Computed values

gas-phase reaction MgCp2(PMe3) → MgCp2 + PMe3 / CCSD(T)//PBE0-D3(BJ) (remark: not checked against measurements) / enthalpy of bond dissociation at 298 K 27.4 kJ mol⁻¹
gas-phase reaction Ti(NMe2)(OiPr)3 → Ti(OiPr)3 + NMe2 / ωB97M-V//PBE0-D3(BJ) (remark: not checked against measurements) / enthalpy of bond dissociation at 298 K 287.4 kJ mol⁻¹ / Δ_rG (298 K, 1 bar) 221 kJ mol⁻¹ / Δ_rG (500 K, 1 bar) 175 kJ mol⁻¹ / Δ_rG (700 K, 1 bar) 131 kJ mol⁻¹